DFT results

Calculations on GaAl5N6 (space group P-6m2) with DFT-LDA (remark: doubtful: it includes the strain energy of another functional's geometry) yield a formation energy from the elements of -1.5 eV/atom. Calculations on MnFeNi (space group Imm2) with MEAM (force field) yield a bulk elastic modulus of 164 GPa. With GGA-PBEsol, we obtain for AlMn (space group Pm-3m) a V/N of 12 Å³/atom. With PBE+D3(BJ), we obtain for Bi₃SbTe₆ (space group Pm) (biaxial ε_∥ = +4.5%, (001) plane) a largest Sb–ligand distance in the first coordination shell of 3.266 Å and a strain perpendicular to the (001) plane of -5.101 %.